Task: estimate the PET-OMat-S (machine-learned potential) result for Al₄NiRu₃ in Cmmm.
Answer: formation energy -0.68 eV/atom

Task: estimate the DFT-r2SCAN result for C28H14S2 in P-1.
Answer: hole mass (harmonic mean over directions) 2.432 m_e

Task: estimate the DFT-PBEsol result for ordered Al₀.₈₇₅In₀.₁₂₅As in P-3m1.
Answer: density of states within about 0.4 eV of the Fermi level 0.266 states/eV per atom

Task: estimate the PET-OMat-S (machine-learned potential) result for KAg2TlSe2 in P-3m1.
Answer: elastic constant C44 10.75 GPa, Poisson's ratio (Hill average) 0.293, longitudinal speed of sound in a polycrystal 2.749 km/s, transverse speed of sound in a polycrystal 1.489 km/s and elastic Debye temperature 162.9 K

Q: What does DFT-r2SCAN give for MoHf₃Se₆ in R-3?
A: The volume is 22.1 Å³/atom.

Q: What does WC give for Sr2VPtO6 in Fm-3m (remark: doubtful)?
A: The density of states within about 0.2 eV of the Fermi level is 0.516 states/eV per atom.

Task: estimate the SevenNet-0 (machine-learned potential) result for SnCdLi₂ in F-43m (remark: without LO-TO splitting).
Answer: highest zone-center phonon frequency 241 cm-1

Task: estimate the DFT-PBEsol result for Cu₂K₄AsSb in Amm2 (uniaxial strain ∥ [100]: -3%, transverse dimensions constant) (remark: doubtful).
Answer: hole mass (harmonic mean over directions) 1.742 m_e

Task: estimate the MACE-MPA-0 (machine-learned potential) result for Fe₅Si in P-62m (+0.5% isotropic strain within the (0001) plane).
Answer: energy relative to the unstrained cell 0.525 meV/atom and mean in-plane stress, positive in tension 1.479 GPa

Q: What does optB86b-vdW give for Ga₃Ag₄MgSr₂ in P-4m2?
A: The volume is 22.3 Å³/atom.

Q: What does DFT (LDA) give for Y₂H₂BrI₃ in P-3m1 (P-3m1 chemical order, 5% hetero-pairs) (remark: doubtful: it includes the strain energy of another functional's geometry)?
A: The energy relative to the P3m1 order with 20% unlike pairs is -0.158 meV/atom.

Task: estimate the rVV10 result for C₁₂H₁₂F₁₂ in P-1.
Answer: mean electron effective mass 2.46 m_e

Task: estimate the r2SCAN+D3(BJ) result for C₇H₈S in P2₁ (under 2 GPa).
Answer: mean electron effective mass 1.18 m_e

Task: estimate the WC result for NiPtCo in P3m1 (+3% isotropic strain within the (11-20) plane).
Answer: computed band gap 0.00 eV

Q: What does HISS give for Ni₃Pt₂Co₂ in Cm?
A: The density of states within about 0.2 eV of the Fermi level is 0.258 states/eV per atom, the spin polarisation near the Fermi level is -13.49 % and the largest spin moment on one atom is 2.405 μB.

Task: estimate the PBEsol+DMFT result for RhRb₃H₆ in Fm-3m.
Answer: largest lasting moment of a d shell in the paramagnet 0.000 μB and largest instantaneous moment of a d shell 1.056 μB